Computed values

According to r2SCAN, against HSE06's band edges, the point defect Mg_Y in scheelite-type YVO₄ in No. 88 has a donor depth below E_c of 3.46 eV, an acceptor level position above E_v of 0.94 eV and a depth of the deepest CTL from the closest band edge of 0.94 eV.

At the r2SCAN, against HSE06's band edges level, the point defect Rh_Ga in gallium nitride (GaN) shows a donor depth below E_c of 1.55 eV, an acceptor level position above E_v of 2.23 eV and a depth of the deepest CTL from the closest band edge of 1.55 eV.

At the r2SCAN, against HSE06's band edges level, P on Si's site in SiO2 in Pm-3m shows a donor depth below E_c of 1.78 eV, an acceptor level position above E_v of 5.59 eV and a depth of the deepest CTL from the closest band edge of 1.78 eV.

According to r2SCAN+rVV10, against HSE06's band edges, In on Mg's site in Mg2CdZn2Te5 in I-4m2 has a donor depth below E_c of 0.57 eV and a depth of the deepest CTL from the closest band edge of 0.57 eV.

According to r2SCAN, against HSE06's band edges, the point defect O_H in La₂NHCl₂ in No. 72 has a donor depth below E_c of 2.75 eV, an acceptor level position above E_v of 1.27 eV and a depth of the deepest CTL from the closest band edge of 1.27 eV.

At the r2SCAN, against HSE06's band edges level, the point defect Co_Cu in stannite-type Cu₂ZnGeS₄ shows a donor depth below E_c of 0.71 eV and a depth of the deepest CTL from the closest band edge of 0.71 eV.

At the r2SCAN, against HSE06's band edges level, the point defect Sᵢ in tetragonal Zn₂TiO₄ shows a donor depth below E_c of 1.95 eV, an acceptor level position above E_v of 3.44 eV and a depth of the deepest CTL from the closest band edge of 1.95 eV.

According to r2SCAN, against HSE06's band edges, interstitial Br in Lu2Mo4O15 in P21/c has a donor depth below E_c of 2.51 eV, an acceptor level position above E_v of 2.26 eV and a depth of the deepest CTL from the closest band edge of 2.26 eV.

According to r2SCAN, against HSE06's band edges, the point defect Asᵢ in BeCdGe₂As₄ in No. 82 has a donor depth below E_c of 0.17 eV, an acceptor level position above E_v of 0.85 eV and a depth of the deepest CTL from the closest band edge of 0.17 eV.

At the r2SCAN, against HSE06's band edges level, the point defect Liᵢ in Cu₂MgSiS₄ in No. 31 shows a donor depth below E_c of 0.56 eV, an acceptor level position above E_v of 2.50 eV and a depth of the deepest CTL from the closest band edge of 0.56 eV.

At the r2SCAN+rVV10, against HSE06's band edges level, the point defect Nᵢ in cesium bismuth mercury selenide (CsBiHgSe₃) in No. 63 shows a donor depth below E_c of 0.99 eV, an acceptor level position above E_v of 0.86 eV and a depth of the deepest CTL from the closest band edge of 0.84 eV.

At the r2SCAN, against HSE06's band edges level, Rh on Ti's site in Zn2Ti3O8 in P4332 shows a donor depth below E_c of 2.63 eV, an acceptor level position above E_v of 2.37 eV, a depth of the deepest CTL from the closest band edge of 2.04 eV, a defect emission peak energy of 1.64 eV and a classical capture barrier height in the configuration coordinate diagram of 0.92 eV.

At the r2SCAN, against HSE06's band edges level, the point defect Tl_Cd in ordered Mg₀.₅Cd₀.₅S in No. 115 shows a donor depth below E_c of 1.06 eV, an acceptor level position above E_v of 2.47 eV and a depth of the deepest CTL from the closest band edge of 1.06 eV.

According to a hydrogen-like model (on r2SCAN+rVV10's band mass), the point defect Naᵢ in AgIn₂AsS₂ in No. 119 (remark: a hydrogen-like estimate) has a donor depth below E_c of 0.01 eV and a depth of the deepest CTL from the closest band edge of 0.01 eV.

At the r2SCAN, against HSE06's band edges level, the point defect Coᵢ in Sr₂GeO₄ in No. 33 shows a donor depth below E_c of 1.27 eV, an acceptor level position above E_v of 4.45 eV and a depth of the deepest CTL from the closest band edge of 2.55 eV.

At the r2SCAN, against HSE06's band edges level, the point defect Nb_Ag in Ag₃Cu₃P₂S₈ in No. 1 shows a donor depth below E_c of 1.30 eV, an acceptor level position above E_v of 1.52 eV and a depth of the deepest CTL from the closest band edge of 1.03 eV.

According to r2SCAN, against HSE06's band edges, interstitial C in InGa7As8 in F-43m has a donor depth below E_c of 0.17 eV and a depth of the deepest CTL from the closest band edge of 0.17 eV.

At the r2SCAN, against HSE06's band edges level, the point defect Ga_Sn in tin tungsten oxide (Sn₅W₈O₂₂) in No. 176 shows a donor depth below E_c of 1.10 eV, an acceptor level position above E_v of 1.32 eV, a depth of the deepest CTL from the closest band edge of 1.10 eV, a defect emission peak energy of 0.37 eV and a classical capture barrier height in the configuration coordinate diagram of 0.04 eV.

According to r2SCAN, against HSE06's band edges, the point defect Brᵢ in eulytite (Bi₄Si₃O₁₂) has a donor depth below E_c of 3.97 eV, an acceptor level position above E_v of 1.36 eV and a depth of the deepest CTL from the closest band edge of 1.36 eV.

At the r2SCAN, against HSE06's band edges level, the point defect Feᵢ in bismuth tin oxide (Bi₁₂SnO₂₀) in No. 197 shows a donor depth below E_c of 0.81 eV, an acceptor level position above E_v of 2.71 eV and a depth of the deepest CTL from the closest band edge of 1.73 eV.

At the r2SCAN, against HSE06's band edges level, In-site vanadium in calcite-type InBO₃ shows a donor depth below E_c of 2.56 eV, an acceptor level position above E_v of 4.27 eV and a depth of the deepest CTL from the closest band edge of 2.14 eV.

At the r2SCAN, against HSE06's band edges level, the point defect Feᵢ in Cd₂GeSiP₄ in No. 82 shows a donor depth below E_c of 0.81 eV, an acceptor level position above E_v of 1.90 eV and a depth of the deepest CTL from the closest band edge of 0.81 eV.

At the r2SCAN, against HSE06's band edges level, the point defect Ga_Ge in Ti₃GeO₈ in No. 21 shows a donor depth below E_c of 3.12 eV, an acceptor level position above E_v of 0.84 eV and a depth of the deepest CTL from the closest band edge of 0.84 eV.

According to r2SCAN+rVV10, against HSE06's band edges, interstitial Cl in In3AlAs4 in P-43m has a donor depth below E_c of 0.26 eV, an acceptor level position above E_v of 0.77 eV and a depth of the deepest CTL from the closest band edge of 0.26 eV.